r²SCAN+rVV10 gives the reaction CH4(g) → CH3* + H* (dissociative adsorption; CH3 goes to the Ga rest atom and H to the Ga adatom) at an adatom and the nearest rest atom (bare Ga and bare Ga) on clean GaN(0001)-2×2 with Ga adatoms (1.05 nm² cell) an interatomic distance of the newly created C-Ga bond in the reaction product of 1.97 Å and an interatomic distance of the newly created H-Ga bond in the reaction product of 1.84 Å.